* reaction Ru(chd)* + O* → Ru* + cyclo[CH(O)CH2CH2CHCHCH]* on Ru(10-15), chd: 1,3-cyclohexadiene: harmonic transition-state theory on r²SCAN+rVV10//rev-vdW-DF2 (remark: the same calculation in rev-vdW-DF2 missed its lab check on barriers; the barrier may be too low, as DFT didn't follow the whole path; the barrier may be far too high, as the path may not begin at the reactant's lowest pose; only an estimate, as no saddle converged) log10(k$_{f}$/s⁻¹) at 200 °C, per site at unit coverages -8.8, log10(k$_{f}$/s⁻¹) at 300 °C, per site at unit coverages -4.9, log10(k$_{f}$/s⁻¹) at 400 °C, per site at unit coverages -2.2, log10 of the reverse rate constant in s⁻¹ at 300 °C, per site at unit coverages 9.0